First-principles data

wurtzite GaN [P63mc], Ca on Ga's site next to interstitial F, charge -1, spin 1/2, about C1 symmetry, nucleus: Ga with 4 N at 1.93 to 1.95 Å, 4.5 Å from the atom with the most spin by DFT-HSE06 -> nuclear quadrupole coupling constant (NQCC) of gallium-69 -5.59 MHz, quadrupolar asymmetry parameter η_Q 0.54, atomic spin population (Voronoi partitioning) 0.008 electrons, s contribution to the site's PAW-sphere spin magnetisation 0.001 electrons, integrated p spin density inside the atomic PAW sphere 0.007 electrons, d-projected spin magnetization within the atom's PAW sphere 0.002 electrons